Simulation summary

* thermal ALD of CuAl on Al/Cu-terminated η2-CuAl(001) (axes b < c < a) from Cu(P(CH3)3)(acac), then Al(CH3)3, doses: 10 Pa for 2 s then 100 Pa for 10 s, with 5 s purges, acac: acetylacetonate: a mean-field microkinetic model on RPBE//rev-vdW-DF2 (worse than guessing on published processes) (remark: this model missed its lab check; growth from the precursor alone may be false; the model has no sink for the precursor's carbon, so any that stays limits growth; saturation is unsure, as dense layers rebuild the surface; no growth of CuAl, with solid C favoured; that may be false, as this functional puts deposition too far uphill) net growth per cycle of aluminum at a deposition temperature of 100 °C 0.00 atoms/nm², net growth per cycle of copper at a deposition temperature of 100 °C 0.00 atoms/nm²